DFT results

crystal & space group & theory & result \\
\hline
delafossite CuFeO2 & R-3m & Boltzmann equation in r²SCAN+U+rVV10 & wave-like tunneling fraction of the lattice thermal conductivity at 300 K from the Boltzmann transport equation with r2SCAN+U 0.68 %; mean phonon linewidth normalized by frequency (Γ/ω) at T = 300 K in r2SCAN+U with dispersion corrections 2.03 % \\
AgCuF$_{4}$ & P2$_{1}$/c, no. 14 & Boltzmann equation in r²SCAN+U & wave-like tunneling fraction of the lattice thermal conductivity at 300 K from the Boltzmann transport equation with r2SCAN+U 18.58 %; average phonon linewidth-to-frequency ratio at 300 K from the Boltzmann transport equation with r2SCAN+U 4.79 % \\
Ruddlesden-Popper Ca$_{4}$Ti$_{3}$O$_{10}$ & - & Boltzmann equation in r²SCAN+U+rVV10 & wave-like tunneling fraction of the lattice thermal conductivity at 300 K from the Boltzmann transport equation with r2SCAN+U 37.15 %; average phonon linewidth-to-frequency ratio at 300 K from the Boltzmann transport equation with r2SCAN+U 3.28 % \\
BaSrFe$_{4}$O$_{8}$ & P-31m, no. 162 & Boltzmann equation in r²SCAN+U & wave-like tunneling fraction of the lattice thermal conductivity at 300 K from the Boltzmann transport equation with r2SCAN+U 24.51 %; mode-averaged phonon linewidth normalized by frequency at 300 K in r2SCAN with a Hubbard U correction 5.3 % \\
orthorhombic manganese(II) orthovanadate & - & Boltzmann equation in r²SCAN+U & wave-like tunneling fraction of the lattice thermal conductivity at 300 K from the Boltzmann transport equation with r2SCAN+U 12.00 %; mode-averaged phonon linewidth normalized by frequency at 300 K in r2SCAN with a Hubbard U correction 2.8 % \\
FeAs2O6 & P-31m & Boltzmann equation in r²SCAN+U & wave-like tunneling fraction of the lattice thermal conductivity at 300 K from the Boltzmann transport equation with r2SCAN+U 1.43 %; average phonon linewidth-to-frequency ratio at 300 K from the Boltzmann transport equation with r2SCAN+U 0.94 % \\
SrFeTeO$_{6}$ & C2, no. 5 & Boltzmann equation in r²SCAN+U & wave-like tunneling fraction of the lattice thermal conductivity at 300 K from the Boltzmann transport equation with r2SCAN+U 3.02 %; average phonon linewidth-to-frequency ratio at 300 K from the Boltzmann transport equation with r2SCAN+U 1.53 % \\
Cu$_{2}$NiO$_{3}$ & Pmmn, no. 59 & Boltzmann equation in r²SCAN+U & wave-like tunneling fraction of the lattice thermal conductivity at 300 K from the Boltzmann transport equation with r2SCAN+U 1.84 %; average phonon linewidth-to-frequency ratio at 300 K from the Boltzmann transport equation with r2SCAN+U 1.56 % \\
AuTaO$_{4}$ & P-1, no. 2 & Boltzmann equation in r²SCAN+U & wave-like tunneling fraction of the lattice thermal conductivity at 300 K from the Boltzmann transport equation with r2SCAN+U 0.99 %; κ$_{L}$,max/κ$_{L}$,min at 300 K from the r²SCAN+U phonon BTE 3.30; lowest directional κ$_{L}$ at 300 K (r2SCAN+U, phonon BTE) 6.54 W/(m·K); average phonon linewidth-to-frequency ratio at 300 K from the Boltzmann transport equation with r2SCAN+U 1.00 %; directionally averaged κ$_{L}$ at 300 K (BTE, r2SCAN+U) 15.65 W/(m·K); average lattice thermal conductivity at 300 K for a grain size of 20 nm (r2SCAN+U) 4.01 W/(m·K) \\
Cu$_{2}$Mg$_{3}$(AsO$_{4}$)$_{4}$ & P1, no. 1 & Boltzmann equation in r²SCAN+U & wave-like tunneling fraction of the lattice thermal conductivity at 300 K from the Boltzmann transport equation with r2SCAN+U 15.55 %; κ$_{L}$,max/κ$_{L}$,min at 300 K from the r²SCAN+U phonon BTE 1.93; lowest directional κ$_{L}$ at 300 K (r2SCAN+U, phonon BTE) 2.07 W/(m·K); average phonon linewidth-to-frequency ratio at 300 K from the Boltzmann transport equation with r2SCAN+U 2.33 %; directionally averaged κ$_{L}$ at 300 K (BTE, r2SCAN+U) 3.00 W/(m·K) \\
CuZn2V2O8 & P-1 & Boltzmann equation in r²SCAN+U & wave-like tunneling fraction of the lattice thermal conductivity at 300 K from the Boltzmann transport equation with r2SCAN+U 5.81 %; mode-averaged phonon linewidth normalized by frequency at 300 K in r2SCAN with a Hubbard U correction 2.4 % \\
Cd$_{2}$Pd$_{3}$O$_{8}$ & C2/m, no. 12 & Boltzmann equation in r²SCAN+U & wave-like tunneling fraction of the lattice thermal conductivity at 300 K from the Boltzmann transport equation with r2SCAN+U 1.51 %; κ$_{L}$,max/κ$_{L}$,min at 300 K from the r²SCAN+U phonon BTE 1.68; lowest directional κ$_{L}$ at 300 K (r2SCAN+U, phonon BTE) 8.43 W/(m·K); mode-averaged phonon linewidth normalized by frequency at 300 K in r2SCAN with a Hubbard U correction 0.9 %; average lattice thermal conductivity at 300 K (r2SCAN+U) 12.24 W/(m·K) \\
ilmenite-type manganese metastannate & R-3, no. 148 & Boltzmann equation in r²SCAN+U & wave-like tunneling fraction of the lattice thermal conductivity at 300 K from the Boltzmann transport equation with r2SCAN+U 4.00 %; mode-averaged phonon linewidth normalized by frequency at 300 K in r2SCAN with a Hubbard U correction 1.9 % \\
ilmenite-type sodium manganese trichloride & - & Boltzmann equation in r²SCAN+U & wave-like tunneling fraction of the lattice thermal conductivity at 300 K from the Boltzmann transport equation with r2SCAN+U 22.00 %; mode-averaged phonon linewidth normalized by frequency at 300 K in r2SCAN with a Hubbard U correction 5.4 % \\
NiMn$_{2}$V$_{3}$(PO$_{4}$)$_{6}$ & R3, no. 146 & Boltzmann equation in r²SCAN+U & wave-like tunneling fraction of the lattice thermal conductivity at 300 K from the Boltzmann transport equation with r2SCAN+U 29.29 %; average phonon linewidth-to-frequency ratio at 300 K from the Boltzmann transport equation with r2SCAN+U 2.93 % \\
RbCrV$_{2}$O$_{7}$ & P2/c, no. 13 & Boltzmann equation in r²SCAN+U & wave-like tunneling fraction of the lattice thermal conductivity at 300 K from the Boltzmann transport equation with r2SCAN+U 8.38 %; average phonon linewidth-to-frequency ratio at 300 K from the Boltzmann transport equation with r2SCAN+U 1.59 % \\
YMnFeO$_{5}$ & Pbam, no. 55 & Boltzmann equation in r²SCAN+U & wave-like tunneling fraction of the lattice thermal conductivity at 300 K from the Boltzmann transport equation with r2SCAN+U 5.43 %; average phonon linewidth-to-frequency ratio at 300 K from the Boltzmann transport equation with r2SCAN+U 1.41 % \\
AgV$_{2}$O$_{6}$ & P-1, no. 2 & Boltzmann equation in r²SCAN+U & wave-like tunneling fraction of the lattice thermal conductivity at 300 K from the Boltzmann transport equation with r2SCAN+U 6.27 %; average phonon linewidth-to-frequency ratio at 300 K from the Boltzmann transport equation with r2SCAN+U 2.29 % \\
NaV(HPO$_{4}$)(PO$_{4}$) & Pc, no. 7 & Boltzmann equation in r²SCAN+U & wave-like tunneling fraction of the lattice thermal conductivity at 300 K from the Boltzmann transport equation with r2SCAN+U 22.00 %; average phonon linewidth-to-frequency ratio at 300 K from the Boltzmann transport equation with r2SCAN+U 2.70 % \\
ZnCrP$_{2}$O$_{7}$ & P-1, no. 2 & Boltzmann equation in r²SCAN+U & wave-like tunneling fraction of the lattice thermal conductivity at 300 K from the Boltzmann transport equation with r2SCAN+U 19.00 %; average phonon linewidth-to-frequency ratio at 300 K from the Boltzmann transport equation with r2SCAN+U 2.70 % \\
LaMoO$_{3}$ & Pnma, no. 62 & Boltzmann equation in r²SCAN+U & wave-like tunneling fraction of the lattice thermal conductivity at 300 K from the Boltzmann transport equation with r2SCAN+U 7.16 %; mode-averaged phonon linewidth normalized by frequency at 300 K in r2SCAN with a Hubbard U correction 2.2 % \\
NiTeO3 & Pnma & Boltzmann equation in r²SCAN+U & wave-like tunneling fraction of the lattice thermal conductivity at 300 K from the Boltzmann transport equation with r2SCAN+U 8.14 %; average phonon linewidth-to-frequency ratio at 300 K from the Boltzmann transport equation with r2SCAN+U 2.51 % \\
Ruddlesden–Popper Sr3Ti2O7 & I4/mmm & Boltzmann equation in r²SCAN+U & wave-like tunneling fraction of the lattice thermal conductivity at 300 K from the Boltzmann transport equation with r2SCAN+U 14.66 %; κ$_{L}$,max/κ$_{L}$,min at 300 K from the r²SCAN+U phonon BTE 1.88; lowest directional κ$_{L}$ at 300 K (r2SCAN+U, phonon BTE) 3.22 W/(m·K); average phonon linewidth-to-frequency ratio at 300 K from the Boltzmann transport equation with r2SCAN+U 3.87 %; average lattice thermal conductivity at 300 K (r2SCAN+U) 5.12 W/(m·K) \\
Ca$_{2}$MnSbO$_{6}$ & P2$_{1}$/m, no. 11 & Boltzmann equation in r²SCAN+U & wave-like tunneling fraction of the lattice thermal conductivity at 300 K from the Boltzmann transport equation with r2SCAN+U 12.20 %; average phonon linewidth-to-frequency ratio at 300 K from the Boltzmann transport equation with r2SCAN+U 2.18 % \\